Calculated properties

ClCsFK (No. 123) by HSE06@PBE -> calculated bandgap energy 6.13 eV
BeZnO2 (P3m1) by SevenNet-0 (machine-learned potential) -> volume per atom 9.6 Å^3/atom
W2Mo (Fmmm), +1.5% uniaxial strain along [010] by PBEsol -> average DOS within approximately ±0.2 eV of the Fermi level 0.504 states/eV per atom, ⟨vF⟩ 7.592 10⁵ m/s, uniaxial stress σ (positive in tension) 5.818 GPa
monoclinic MoO4Rb2, uniaxial strain ∥ [100]: +1.5% by PBE (remark: doubtful) -> effective mass of electrons 2.17 m₀
Te (No. 123) by PBE -> average DOS within approximately ±0.4 eV of the Fermi level 0.572 states/eV per atom
ordered Zr0.75Ti0.25S2, two-dimensional crystal, keeping the HfZr3S8 lattice by HSE06 -> conduction band minimum below the vacuum level 5.26 eV
BaO6SrTi2 (No. 99) by r²SCAN -> volume per atom 12.5 Å^3/atom
N3NbTi2 (No. 12), (001) plane strained biaxially by -3% by LDA -> average DOS within approximately ±0.4 eV of the Fermi level 0.421 states/eV per atom
MoN2Nb (No. 164), under uniaxial strain of +3% in the [0001] direction, other dimensions fixed by PBEsol -> average DOS within approximately ±0.2 eV of the Fermi level 0.425 states/eV per atom
Al2Co3LiO8 (No. 160) by PBE+U -> net spin moment 0.00 Bohr magnetons per atom
Mo3N4Zr (No. 12) by LDA (remark: doubtful: it includes the strain energy of another functional's geometry) -> formation energy -0.96 eV per atom
maricite MnNaO4P (No. 62) by PBEsol (remark: not the ground state) -> largest on-site spin moment 4.061 μ_B
ordered OsGe0.25Si0.75 (No. 146) by PBE -> hole conductivity effective mass (directional harmonic mean) 1.219 m₀
spinel MgS4Sc2, initial space group I-42d by MS2 (remark: doubtful: it includes the strain energy of another functional's geometry) -> ΔE (vs. I41/amd phase) 0.270 meV/atom
Al2As2In3P3 (No. 8), (001) plane strained biaxially by -1.5% by PBEsol -> volume per atom 23.8 Å^3/atom
Mo4NbTaW2 (No. 166) by SCAN -> average DOS within approximately ±0.2 eV of the Fermi level 0.447 states/eV per atom
C2MoSi (No. 156), (0001) plane strained biaxially by +2.4% by PBE -> calculated bandgap energy 0.00 eV
AsBGaSb (No. 160), keeping the InBAsSb lattice by PBE -> calculated bandgap energy 0.00 eV
ordered CdSe0.5Te0.5 (No. 156), (0001) plane strained biaxially by +3% by r²SCAN -> strain energy Es 12.46 meV/atom, mean in-plane stress σ∥ (positive = tensile) 2.155 GPa
Ni4O8SiTi (No. 216), keeping the Ni4TiGeO8 lattice by MACE-MPA-0 (machine-learned potential) -> lowest optical phonon frequency at Γ (imaginary shown as negative) 131.7 cm^-1
Li3Ti8O16 (P-4m2), +1.5% uniaxial strain along [001] by PBEsol -> volume per atom 10.9 Å^3/atom
ordered Ge0.5Si0.5O2 (No. 119) by PBEsol -> density 4.710 g/cc, mean distance to the closest neighbouring atom 1.802 Å, cell length a 3.621 Å, lattice parameter c 8.856 Å, ⟨d⟩ from the Ge site to its 6 NNs 1.878 Å
Al4AsPSb2 (Pm) by PBE -> lowest optical phonon frequency at Γ (imaginary shown as negative) 60.50 cm^-1
L11 PtCu (R-3m), at 3 GPa by MEAM (force field) -> volume per atom 13.6 Å^3/atom
Nb3Mo3Al2 (Pmm2), +0.8% uniaxial strain along [100] by revTPSS -> average DOS within approximately ±0.2 eV of the Fermi level 0.924 states/eV per atom
MgSeTeZn (No. 25) by GW (G₀W₀@PBEsol) -> calculated bandgap energy 2.25 eV
CoCu (P3m1), -1.5% biaxial strain in the (0001) plane by r²SCAN -> average DOS within approximately ±0.2 eV of the Fermi level 0.516 states/eV per atom, spin polarization P close to the Fermi level -47.85 %, largest on-site spin moment 1.872 μ_B
GeSr3Te (No. 156) by GLLB-SC (remark: doubtful) -> hole conductivity effective mass (directional harmonic mean) 0.686 m₀
GeTa (No. 225), keeping the HfGe lattice by PBEsol -> bulk modulus B 105 GPa
cubic O3SrZr (No. 221) by PBEsol -> transverse sound velocity vt of the polycrystalline aggregate 4.204 km/s, Debye temperature from elastic constants 575.9 K
Nb3Te4 (No. 176), (0001) plane strained biaxially by +1% by PBEsol -> average DOS within approximately ±0.4 eV of the Fermi level 0.431 states/eV per atom
ordered PtGe0.5Si0.5 (No. 26), (001) plane strained biaxially by +2% by SevenNet-0 (machine-learned potential) -> volume per atom 16.5 Å^3/atom